Computed values

The etch reaction LaCl3(s) + DME(g) → LaCl3(DME)(g) (DME = 1,2-dimethoxyethane) of LaCl₃ bulk phase (space group P63/m) was studied in ωB97M-V//r2SCAN+rVV10 (remark: only r2SCAN+rVV10 has a lab check's verdict), where its overall reaction energy per atom removed equals 1.83 eV. Within HSE06-D3(BJ)//r2SCAN+rVV10, the reaction Y* + 3 F* + 2 SiBr4(g) → Y vacancy + YFBr2(g) + 2 SiFBr3(g) at a top Y atom (originally bonded to 8 F) on (010) facet of YF₃ (1.66 nm² cell) (remark: r2SCAN+rVV10 missed its lab check on which materials etch) is found to have an overall reaction energy per atom removed of 4.96 eV. Within RPBE//r2SCAN+rVV10, the reaction Al* + 3 F* + 3 SiBr4(g) → Al vacancy + AlBr3(g) + 3 SiFBr3(g) at a top Al atom (originally bonded to 5 F) on α-AlF3(11-20) (1.39 nm² cell) (remark: r2SCAN+rVV10 missed its lab check on which materials etch) is found to have an overall reaction energy per atom removed of 1.46 eV. Within RPBE//r2SCAN+rVV10, the reaction Zr* + 4 F* + 3 HNMe2(g) → Zr vacancy + ZrF(NMe2)3(g) + 3 HF(g) at a top Zr atom (originally bonded to 6 F) on amorphous-phase ZrF₄ (1.39 nm² cell) (remark: r2SCAN+rVV10 missed its lab check on which materials etch; one site of one small amorphous model) is found to have an overall reaction energy per atom removed of 5.18 eV. The reaction Ga* + 3 F* + 2 iPrOH(g) → Ga vacancy + GaF(OiPr)2(g) + 2 HF(g) at a top Ga atom (originally bonded to 5 F) on GaF3(01-12) at its fivefold site (2.01 nm² cell) was studied in rev-vdW-DF2//r2SCAN+rVV10 (remark: r2SCAN+rVV10 missed its lab check on which materials etch), where its overall reaction energy per atom removed equals 4.06 eV. Within r2SCAN+rVV10, the etch reaction MnCl2(s) + 2 SMe2(g) → MnCl2(SMe2)2(g) of MnCl₂ bulk phase (space group R-3m) is found to have an overall reaction energy per atom removed of 0.39 eV. The etch reaction 1/2 Y2O3(s) + 3 Htfac(g) → Y(tfac)3(g) + 1.5 H2O(g) (tfac = trifluoroacetylacetonate) of bulk Y2O3 (space group Ia-3) was studied in rev-vdW-DF2//r2SCAN+rVV10 (remark: only r2SCAN+rVV10 has a lab check's verdict), where its overall reaction energy per atom removed equals -0.38 eV. The reaction Cd* + 2 F* + 2 Zn(C2H5)2(g) → Cd vacancy + Cd(C2H5)2(g) + 2 ZnF(C2H5)(g) at a top Cd atom (originally bonded to 7 F) on (111) facet of CdF₂ (1.50 nm² cell) was studied in r2SCAN+rVV10 (remark: this method missed its lab check on which materials etch), where its overall reaction energy per atom removed equals 3.86 eV. Within r2SCAN+rVV10, the reaction Zr* + 4 CH3COOH(g) → Zr vacancy holding 4 H + Zr(CH3COO)4(g) at a top Zr atom (originally bonded to 6 O) on clean monoclinic ZrO₂(1̄11) surface (1.33 nm² cell) (remark: this method missed its lab check on which materials etch) is found to have an overall reaction energy per atom removed of -2.10 eV. Within ωB97M-V//r2SCAN+rVV10, the reaction Ni* + 2 F* + H2(g) → Ni vacancy + NiHF(g) + HF(g) at a top Ni atom (originally bonded to 5 F) on (110) facet of NiF₂ (1.20 nm² cell) (remark: r2SCAN+rVV10 missed its lab check on which materials etch; a structure isn't fully relaxed) is found to have an overall reaction energy per atom removed of 6.46 eV. Within r2SCAN+rVV10, the etch reaction FeF3(s) + Hhfac(g) → FeF2(hfac)(g) + HF(g) of FeF₃ bulk phase (space group R-3c) is found to have an overall reaction energy per atom removed of 2.12 eV. The reaction Ba* + 2 F* + 2 NH3(g) → Ba vacancy + BaF2(NH3)2(g) at a top Ba atom (originally bonded to 7 F) on BaF2(111) (1.48 nm² cell) was studied in r2SCAN+rVV10 (remark: not checked against measurements), where its overall reaction energy per atom removed equals 4.63 eV. The reaction Sn* + 4 F* + 4 HI(g) → Sn vacancy + SnI4(g) + 4 HF(g) at a top Sn atom (originally bonded to 6 F) on SnF4(001) (1.65 nm² cell) was studied in HSE06-D3(BJ)//r2SCAN+rVV10 (remark: r2SCAN+rVV10 missed its lab check on which materials etch), where its overall reaction energy per atom removed equals 0.91 eV. Within rev-vdW-DF2//r2SCAN+rVV10, the reaction Ca* + 2 F* + SiI4(g) → Ca vacancy + CaFI(g) + SiFI3(g) at a top Ca atom (originally bonded to 7 F) on (111) facet of CaF₂ (1.52 nm² cell) (remark: r2SCAN+rVV10 missed its lab check on which materials etch) is found to have an overall reaction energy per atom removed of 5.20 eV. The reaction Hf* + 4 F* + 4 Zn(C2H5)2(g) → Hf(C2H5)4(g) + 4 ZnF(C2H5)(g) at the added Hf atom (originally bonded to 6 F) on HfF₄(100) slab with one more HfF₄ unit (1.52 nm² cell) was studied in RPBE//r2SCAN+rVV10 (remark: r2SCAN+rVV10 missed its lab check on which materials etch), where its overall reaction energy per atom removed equals 4.89 eV. The reaction Sc* + 3 F* + 3 NH3(g) → Sc vacancy + Sc(NH2)3(g) + 3 HF(g) at a top Sc atom (originally bonded to 5 F) on ScF₃(100) (5-fold-coordinated site) (1.62 nm² cell) was studied in r2SCAN+rVV10 (remark: this method missed its lab check on which materials etch; includes a rearrangement of the surface; the vacancy's form may be peculiar to r2SCAN+rVV10), where its overall reaction energy per atom removed equals 9.59 eV.